{"formula": "Wulff-shaped particle of brookite (Pbca) TiO2", "case": "with water at a chemical potential of -1.0 eV from a free molecule's energy at 0 K, from bulk and surface energies alone", "xc": "LDA on r2SCAN+rVV10 geometries", "remark": "the same calculation in r2SCAN+rVV10 missed its lab check; probably wrong, as the bulk phases come out in the wrong order", "equivalent sphere diameter above which it is more stable than the rutile (P42/mnm) phase (at that phase's density) [nm]": 13}